{"compound": "Pb4CGe3", "space_group": "P-4m2", "method": "HSE06", "remark": "doubtful: it includes the strain energy of another functional's geometry", "formation energy [eV/atom]": 0.7}
{"compound": "ScSb3Se2Te4", "space_group": "Pm", "method": "SevenNet-0+D3(BJ) (machine-learned potential)", "formation energy [eV/atom]": -0.5}
{"compound": "Ag3InSb2", "space_group": "I4/mmm, #139", "method": "PBEsol", "formation energy [eV/atom]": 0.1}
{"compound": "NbNiSn", "space_group": "P63/mmc", "method": "r²SCAN-L", "remark": "doubtful: it includes the strain energy of another functional's geometry", "formation energy [eV/atom]": -0.1}